Calculated properties

Compound; Symmetry; System; Functional; Remark; Result
tantalum(IV) carbide; P-62m; -3% (10-10) biaxial strain, out-of-plane dimension fixed; LAK; -; average DOS within approximately ±0.2 eV of the Fermi level 0.508 states/eV per atom
L10 TiIr; -; uniaxial strain ∥ [001]: -0.8%; r²SCAN; doubtful; E(ε) − E(0) 0.876 meV atom⁻¹
Ni4Sn3Sb; Cm; -; WC; -; volume 16.8 Å^3/atom
Ba2FeZnN; P4/mmm; -; PBEsol; "not the ground state; doubtful"; "average DOS within approximately ±0.2 eV of the Fermi level 0.783 states/eV per atom; Voigt–Reuss–Hill shear modulus 29.96 GPa; Young's modulus E in the Hill approximation 77.21 GPa; elastic stiffness c11 108.4 GPa; elastic stiffness c12 16.03 GPa; elastic stiffness c13 22.24 GPa"
BaYNaSe3; Cmcm; -; r²SCAN; -; volume 28.3 Å^3/atom
HfSeCl2; R3m; -; PBEsol; -; volume 19.6 Å^3/atom
Sb5Se4; I4/m; -; LDA; -; average DOS within approximately ±0.2 eV of the Fermi level 0.352 states/eV per atom
Ta2Mn3Al; Cmmm; (001)-plane biaxial strain: -2.4%; r²SCAN; -; computed Eg 0.00 eV